Formula & Space group & System & Method & Remark & Result \\
\hline
monoclinic ZrO$_2$ & P2$_1$/c & Hg on the Zr site, defect charge of -2 & r²SCAN & such values missed their lab check & O 1s E$_B$(defective) − E$_B$(pristine) in the initial-state picture for an atom 3.7 Å from the defect centre -0.27 eV; O 1s E$_B$(defective) − E$_B$(pristine) in the initial-state picture for an atom 4.6 Å from the defect centre -0.50 eV \\
ordered Hf$_{0.5}$Zr$_{0.5}$O$_2$ & Pc & Si on the Hf site adjacent to F on the O site, polar orthorhombic polymorph, (001) planes occupied alternately by hafnium and zirconium, defect of net charge +1 at the oxygen position 2.04 to 2.13 Å from 2 Hf and 2.17 Å from 1 Zr & r²SCAN & such values missed their lab check & O 1s BE shift vs. defect-free bulk in the initial-state approximation (single atom 3.0 Å from the defect centre, higher-valued of 2 environments at this distance) 1.23 eV; O 1s E$_B$(defective) − E$_B$(pristine) in the initial-state picture for an atom 3.3 Å from the defect centre 0.12 eV; O 1s E$_B$(defective) − E$_B$(pristine) in the initial-state picture for an atom 3.4 Å from the defect centre 0.25 eV; O 1s E$_B$(defective) − E$_B$(pristine) in the initial-state picture for an atom 3.9 Å from the defect centre 0.02 eV; O 1s E$_B$(defective) − E$_B$(pristine) in the initial-state picture for an atom 4.2 Å from the defect centre 0.08 eV; O 1s E$_B$(defective) − E$_B$(pristine) in the initial-state picture for an atom 4.5 Å from the defect centre 0.00 eV \\
monoclinic HfO$_2$ & P2$_1$/c & Pd on the Hf site, defect charge of -2 & r²SCAN & such values missed their lab check & O 1s E$_B$(defective) − E$_B$(pristine) in the initial-state picture for an atom 3.2 Å from the defect centre -0.32 eV \\
Ga1 In1 O4 Zn1 & P2/m & Ga vacancy adjacent to Sn on the In site, row-type Ga/Zn order, net charge -2, at the In position surrounded by 6 O between 2.17 and 2.23 Å away & r²SCAN & such values missed their lab check & O 1s E$_B$(defective) − E$_B$(pristine) in the initial-state picture for an atom 4.3 Å from the defect centre -1.24 eV \\
alpha-quartz SiO2 & P3221 & Al on Si's site next to C on O's site, charge +3 & r²SCAN & such values missed their lab check & oxygen 1s initial-state core-level shift (CLS) in binding energy with respect to the pristine crystal, for the one atom with the lower value among 2 inequivalent types 3.5 Å from the center of the defect 3.86 eV; O 1s BE shift vs. defect-free bulk in the initial-state approximation (single atom 3.5 Å from the defect centre, higher-valued of 2 environments at this distance) 4.13 eV; O 1s E$_B$(defective) − E$_B$(pristine) in the initial-state picture for an atom 3.6 Å from the defect centre 2.78 eV; oxygen 1s initial-state core-level shift (CLS) in binding energy with respect to the pristine crystal, for the one atom with the lower value among 2 inequivalent types 3.9 Å from the center of the defect 1.88 eV; O 1s BE shift vs. defect-free bulk in the initial-state approximation (single atom 3.9 Å from the defect centre, higher-valued of 2 environments at this distance) 3.34 eV; O 1s E$_B$(defective) − E$_B$(pristine) in the initial-state picture for an atom 4.2 Å from the defect centre 3.94 eV \\
α-Al$_2$O$_3$ & - & H interstitial adjacent to C on the Al site, defect charge of 0 & r²SCAN & such values missed their lab check & initial-state chemical shift of the O 1s binding energy with respect to the defect-free host, averaged over 3 atoms located 1.7 Å from the center of the defect 1.53 eV; initial-state chemical shift of the O 1s binding energy with respect to the defect-free host, averaged over 3 atoms located 2.2 Å from the center of the defect -1.14 eV; initial-state chemical shift of the O 1s binding energy with respect to the defect-free host, averaged over 3 atoms located 3.4 Å from the center of the defect 0.08 eV \\